DFT results

According to r2SCAN meta-GGA, LiPd4Cd8 [I4/mmm] has a mass that the first step takes up as Mg of 1.2 %.
At the r2SCAN+rVV10 level, V(110)/V-terminated 211 MAX-structured V2AlC(0001) shows a work of separation of 5.72 J/m², a work of adhesion (at most twice the metal's surface energy) of 5.72 J/m², a contact angle of 17.2 degrees and a spacing of 2.18 Å.